## YGe3 [Cmcm], +1.6% isotropic strain within the (010) plane
r2SCAN results
remark: without LO-TO splitting
highest Γ-point phonon frequency: 257 1/cm

## Ba2Sr2Ti2Te7Se [P1], 4 GPa
PBEsol results
theoretical minimum direct band gap: 0.682 eV

## HfTiAl4 [F-43m]
r2SCAN results
remark: doubtful
intrinsic resistivity at 300 K: 26 micro-ohm cm

## Sn2TiSiO6 [R3], lattice parameters set to Sn2HfSiO6 values
r2SCAN+rVV10 results
mean nearest-neighbour (NN) spacing: 1.896 Å
Ti-site bond length averaged over the 6 nearest neighbours: 1.973 Å